First-principles data

* GaN (gallium mononitride), Fe$_\text{i}$, charge +1, spin 3/2, about C3v symmetry, nucleus: Ga with 4 N at 1.94 to 1.97 Å, 4.06 Å from the atom with the most spin, mean of 3 alike: r2SCAN on HSE06 geometries (remark: the isotropic part lacks core polarization; in a test radical the isotropic part was over 25% off the all-electron value) isotropic ⁶⁹Ga hyperfine coupling a 11.9 MHz, axial ⁶⁹Ga hyperfine coupling b (A∥ = a + 2b) 0.95 MHz